First-principles data

At the r2SCAN+rVV10 level, tetragonal P42/nmc HfO2 (fully relaxed cell) shows a calculated VBM–CBM gap of 5.21 eV.
According to HSE06 on r2SCAN geometries, an O atom (bonded to 2 In and 1 Ga; 3.12 Å from the defect) at interstitial H (charge -1; as a hydroxyl; nearest metals Ga at 2.6 Å, Ga at 2.7 Å, Zn at 2.8 Å, In at 2.9 Å and In at 3.0 Å) in low-density non-crystalline InGaZnO4 (mass density 5.53 g/cm³) (remark: such values missed their lab check; a learned potential made the glass; metals trap two of the electrons, and in HSE06 such forms are almost never as stable as charge +1; includes a lasting rearrangement of the glass) has a NQCC C_Q for ¹⁷O of 3.95 MHz.
According to PBEsol ΔSCF on r2SCAN+rVV10 geometries, an Al atom (bonded to 3 N) of gaseous tris(dimethylamido)aluminium (Al(NMe2)3) (free molecule) (remark: its lab check passed, but lacked some of these elements) has an Al 2p3/2 CLS relative to Al coordinated to 3 Cl in an isolated AlCl3 molecule of -3.85 eV.
According to r2SCAN+rVV10, benzene adsorbed on diamond(100)-(2×1), with one H on each dimer atom (associative (non-dissociative) adsorption at 0.99 nm⁻²) (remark: not checked against measurements) has an adsorption energy (negative if bound) of -0.40 eV.
At the r2SCAN+rVV10 level, Pca2₁ ZrO2 with 6.25% Sr on cation sites, compensated by vacancies on 3.12% of O sites (no applied stress, one SQS realization with cell contents Zr30Sr2O62) (remark: not checked against measurements) shows a mean high-frequency relative permittivity of 4.92.
According to DFT-LDA, wurtzite BeO with Mg on 41.7% of the cation sites (stress-free, one quasi-random Be28Mg20O48 cell, single domain) (remark: not checked against measurements) has a stiffness tensor element c11 of 244 GPa, a stiffness tensor element c12 of 115 GPa, a stiffness tensor element c13 of 121 GPa, a stiffness tensor element c33 of 222 GPa and a stiffness tensor element c44 of 85 GPa.
According to PBE0-D3(BJ)//ωB97X-D3(BJ), the gas-phase electron-impact dissociative ionization YCl3(AsH3) + e⁻ → AsH3⁺ + YCl3 + 2e⁻ (remark: not checked against measurements) has a thermochemical reaction threshold ΔE(0 K) of 10.45 eV.
At the HSE06 hybrid DFT level, oxygen vacancy (V_O) close to the interface between amorphous Al2O3 and amorphous InGaZnO4 (within non-crystalline Al2O3, 0.4 Å from interface no. 2) (remark: one site in one model; shallow levels aren't counted; includes a wider rearrangement of the stack; a lower structure may be missing) shows an only stable charge state within the gap of amorphous InGaZnO4 of 2 e.
According to r2SCAN+rVV10 with PBEsol's Born charges and ε∞, Ruddlesden-Popper Ba2TiO4 ((001) film at 0% biaxial strain, space group Fmm2, the ideal Ruddlesden-Popper cell's axes a ≤ b, single domain at 0 K and fixed strain) (remark: this method missed its lab check; functionals disagree on whether it's polar; the cell is polar, so this may be a frozen ferroelectric's response) has an average static permittivity ⟨εs⟩ of 77.2, a total (electronic + ionic) out-of-plane dielectric constant of 19.7, a static relative permittivity along the a axis of 106, a b-axis static k value of 106 and a static dielectric tensor component εcc of 19.7.
At the a mean-field microkinetic model on rev-vdW-DF2 (worse than guessing on published processes) level, thermal ALD of Ir on Ir(111) from Ir(CH2CHCHCH2)Cp, then O2, then CH3OH (doses: 10 Pa for 2 s then 100 Pa for 10 s then 100 Pa for 10 s, with 5 s purges) (remark: this model missed its lab check; the model has no sink for the precursor's carbon, so any that stays limits growth; rests on which adsorbates are assumed to crowd each other; the precursor may go on decomposing, so the real window may end far lower; the film may be impure) shows a minimum ALD-window substrate temperature (50–400 °C scanned) of 225 °C.
At the DD-r2SCAN + one-dimensional multiphonon theory with HSE06 coupling level, interstitial Ga in wurtzite GaN (P63mc) (net spin 1 μB at charge +2 and 0 μB at charge +1) (remark: one vibration describes it poorly; near or past the s-wave limit, so it only shows fast capture; such values missed their lab check badly, and real capture can be far faster) shows a direct MPE electron capture cross section at room temperature (initial charge +2) of 1.4e-13 cm².
At the LAK ΔSCF on r2SCAN geometries level, an In atom (with a share of the trapped electrons; neighbours O at 2.05, 2.12, 2.22 and 2.36 Å; nearest metal In at 2.74 Å; 2.78 Å from the defect) at interstitial H (charge -1; as a hydroxyl; nearest metals Ga at 2.4 Å, In at 2.7 Å, In at 2.8 Å, Zn at 3.0 Å and In at 3.0 Å) in amorphous In-Ga-Zn-O (In:Ga:Zn = 1:1:2) (remark: not checked against measurements; a learned potential made the glass; it may ionize in a larger cell; metals trap two of the electrons, and in HSE06 such forms are almost never as stable as charge +1; includes a lasting rearrangement of the glass; without the cell's charged background, about 0.2 eV higher per unit of positive charge) shows an In 3d chemical shift in binding energy, referenced to the average of all In sites in the defect-free film of -0.50 eV.
At the transition-state theory on HSE06-D3(BJ)//r2SCAN+rVV10 level, the reaction Ge2H6(g) → GeH3* + GeH3* (dissociative adsorption; GeH3 goes to the Si atom and GeH3 to the Ge atom) at the two atoms of one dimer (bare Si and bare Ge) on otherwise H-covered Si(001)-2×1 (2.36 nm² cell) (remark: r2SCAN+rVV10 missed its lab check on barriers; a lower path may exist) shows a log k (base 10, s⁻¹) referenced to the adsorbed state, T = 800 °C of 9.3 and a log k (base 10, s⁻¹) referenced to the adsorbed state, T = 1000 °C of 9.8.
According to r2SCAN meta-GGA, copper at the coincidence interface joining Ru(0001) to bcc Ta(110) (ground-state site, 1 solute atom / 0.76 nm², 6:5 surface-cell match, in-plane rotation 19.5°, strain in Ta 0.2% and -1.8%) (remark: an idealized interface, with no sites tried inside the Ta) has a smallest Cu-Ta spacing around the Cu solute of 2.51 angstrom, a smallest Cu-Ru spacing around the Cu solute of 2.54 angstrom, a Bader charge of solute Cu of -0.12 e and a copper solute atomic volume from Voronoi analysis of 14.3 Å^3.
At the scalar-relativistic MP2 level, the Zr–Ag pair (neutral atoms, isolated) (CM-frame energies, classical scattering off the repulsive wall of the lowest electronic state found) (remark: not checked against measurements) shows a σm at 100 eV of 4.78 Å², a σm at 300 eV of 3.09 Å², a σm at 1000 eV of 1.79 Å² and a σm at 3000 eV of 0.956 Å².
At the r2SCAN meta-GGA level, cation–anion codoped Pca2₁ Hf0.5Zr0.5O2 (La on 3.12% of cation sites, F on 1.56% of anion sites) (no applied stress, one SQS realization with cell contents Zr16Hf15LaO63F) shows an average clamped static dielectric constant of 24.2, a low-frequency dielectric constant along [100], the long axis, at constant strain of 20.8, an ε22^S (static) of 26.2 and an ε33^S (static, polar axis c) of 25.5.
At the DD-PBE0 level, N on O's site in amorphous In-Ga oxide (In:Ga = 1:2) (at an O site originally bonded to Ga at 1.81 Å, Ga at 1.86 Å, In at 2.06 Å, Fermi level at the conduction band minimum, against ½N2 and ½O2) (remark: a learned potential made the glass; not checked against measurements, and a related check on crystals missed; one site in one model) shows an energy required to form the defect in charge state +1 of 6.42 eV and an energy required to form the defect in charge state -1 of 3.59 eV.
At the r2SCAN+rVV10//rev-vdW-DF2 level, the reaction cyclo[C(CHCH2)CHCH(O)CHCHCH]* + O* → cyclo[C(CCH2)CHCH(O)CHCHCH]* + OH* on Mo(111) (remark: not checked against measurements) shows a reaction energy for separately adsorbed reactants and products of 0.74 eV.
At the r2SCAN meta-GGA level, an O atom (neighbours Ga at 1.90 Å (which has 5 O), Ga at 1.91 Å (4 O), Ga at 1.92 Å (3 O); 3.11 Å from the defect) at an O vacancy (charge +1; the missing O was bonded to 3 Ga; nearest metals Ga at 1.7 Å, Ga at 2.7 Å, Ga at 2.7 Å, Ga at 3.2 Å and Ga at 3.3 Å) in amorphous In-Ga oxide (In:Ga = 1:5) (remark: not checked against measurements; a learned potential made the glass; this form is never the stable one in HSE06) shows a ¹⁷O isotropic hyperfine coupling constant of -55.8 MHz, a principal value of A(¹⁷O) with the smallest magnitude of -47.1 MHz, an intermediate-magnitude principal component of the oxygen-17 hyperfine interaction of -47.3 MHz and a largest-magnitude principal value of the ¹⁷O hyperfine tensor of -73.1 MHz.
According to RPBE ΔSCF on r2SCAN+rVV10 geometries, a surface Ni atom (bonded to 6 Al and 4 Ni, and to Si of the adsorbate; 0.1 Å below the adsorbate-free surface's top heavy atom) beside reacted SiCl4 (split into Cl3Si (on Al and Ni) and Cl (on Al and Ni)) on bare NiAl(110) (coverage 1.08 per nm²) (remark: its lab check passed, but had no case like this; other products may be lower) has an EB(Ni 2p3/2) (EF = 0, calibrated to one experimental line) of 853.48 eV and a Ni 2p3/2 binding energy shift relative to the substrate peak of 0.60 eV.
At the CCSD(T)//ωB97X-D3(BJ) level, the splitting of a free BH2I molecule into neutral BH2 and I fragments (remark: not checked against measurements) shows a bond strength (BDE, 0 K) of 3.65 eV.
At the rev-vdW-DF2 level, gaseous Zn(phen)(acac)2 (from the crystal with space group Pbcn, 4 formula units per primitive cell) shows a total dipole moment of 6.39 D, an average Zn-O bond distance of 2.071 angstrom and an average Zn-N bond distance of 2.199 angstrom.
According to HSE06 on r2SCAN geometries, an O atom (bonded to 4 In; 3.22 Å from the defect) at interstitial H (charge -1; as H on metal; nearest metals Zn at 1.6 Å, In at 1.9 Å, Zn at 2.4 Å, Zn at 2.7 Å and In at 2.8 Å) in amorphous indium zinc oxide with an atomic In:Zn ratio of 1:1 (remark: such values missed their lab check; a learned potential made the glass; usually not the lowest form at this charge) has a NQCC C_Q for ¹⁷O of -3.28 MHz.
According to B2GP-PLYP-D3(BJ)//ωB97X-D3(BJ), the gas-phase dissociative ionization e⁻ + Ti(NH2)(NMe2)2 → Ti(NMe2)2 + NH2⁺ + 2 e⁻ (remark: not checked against measurements) has a thermochemical reaction threshold ΔE(0 K) of 15.22 eV.
According to ωB97M-V//r2SCAN+rVV10, the reaction OctSH → C8H17S* + H* (by S-H scission, opening one of the surface's Si-N bonds; OctSH = 1-octanethiol) on amorphous Si3N4 surface with 4.3 NH2 nm⁻² and 4.3 NH nm⁻² (surface cell area 2.33 nm²) (remark: r2SCAN+rVV10 missed its lab check on barriers; its edge-sharing tetrahedra may be unusually reactive; one patch of a glass that a learned potential made; the slab has a lower form) has an activation barrier relative to the adsorbed state of 1.14 eV and an ETS relative to the separated reactants of 0.07 eV.
According to HSE06 on r2SCAN geometries, an interstitial calcium impurity in amorphous hydrogenated carbon (a-C:H, 36% H) (lowest-energy site per supercell, averaged over supercells) (remark: not checked against measurements; the glass is a bond-switching model; charge or spin leaves the guest in some cells) has a (+2/+1) CTL above the VBM of 0.43 eV.
At the r2SCAN ΔSCF on r2SCAN+rVV10 geometries level, an S atom (bonded to O of the surface; accepting 2 H bonds from O) of adsorbed atomic S on hydroxylated α-Al2O3(0001), with 15.3 bridging OH per nm² (coverage 0.73 per nm²) (remark: not checked against measurements) shows an initial-state contribution to the S 2p3/2 core-level shift relative to S bonded to 2 H in gas-phase H2S of -1.75 eV.
At the HSE06 ΔSCF on r2SCAN+rVV10 geometries level, a C atom (bonded to 3 H and C) of intact adsorbed acetic acid on p(2×2) asymmetric-dimer reconstruction of clean Ge(100) (surface concentration Γ = 0.78 nm⁻²) (remark: not checked against measurements; less sure, as electrons probably drifted into a level that the hole pulls down) shows a C 1s core-electron binding energy shift (ΔCEBE) relative to C bound to 3 H and C in an isolated AcOH molecule of -0.42 eV.
According to LAK on r2SCAN geometries, an O atom (bonded to 3 In; 1.64 Å from the defect) at interstitial H (charge +1; as a hydroxyl; nearest metals In at 2.5 Å, In at 2.5 Å, In at 2.7 Å, In at 2.8 Å and In at 2.9 Å) in In2O3 with an amorphous structure (remark: such values missed their lab check; a learned potential made the glass) has a NQCC C_Q for ¹⁷O of 3.36 MHz.
According to ωB97M(2)//PBE0-D3(BJ), the gas-phase reaction SeH(OSiMe3) → Se + SiMe3(OH) (remark: not checked against measurements; the products need a change of spin) has a one-step enthalpy of the transition state relative to the reactants at 298 K of 169.9 kJ mol⁻¹.
At the HSE06 on r2SCAN+rVV10 geometries level, monoclinic (P21/c) ZrO2 with Gd on 6.25% of the cation sites and compensating vacancies on 1.56% of the O sites (clamped to the polar phase's (001) plane at +2% biaxial strain, in its own lowest orientation, one quasi-random Zr30Gd2O63 cell) (remark: not checked against measurements; 4f levels left out) shows a calculated VBM–CBM gap (counting any defect levels) of 5.16 eV.
According to r2SCAN + dilute-defect thermodynamics, HfSi2 (Cmcm) (0.2 at.% excess Hf) (remark: this method missed its lab check on diffusion in compounds; a lower path may exist) has an apparent activation energy of b-axis diffusion at 300 °C, Hf vacancy mechanism, formation plus migration of 8.24 eV and an apparent activation energy for b-axis diffusion at 300 °C, Hf interstitial mechanism, formation plus migration of 9.44 eV.